{"compound": "reaction Rh(C2H4)2Cp(g) + 5/4 chd(g) → Rh(s) + 25/12 C6H6(g) + 2 C2H4(g) + 5/4 H2(g)", "system": "chd: 1,3-cyclohexadiene", "method": "ωB97M-V with measured sublimation enthalpies", "remark": "this method missed its lab check", "ΔH_r at 298 K [eV]": -1.24}
{"compound": "reaction MoO2F2(g) + 8/3 BH3(g) → Mo(s) + 2/3 BF3(g) + 2 BH2OH(g) + H2(g)", "method": "CCSD(T) with measured sublimation enthalpies", "ΔH_r at 298 K [eV]": -6.43}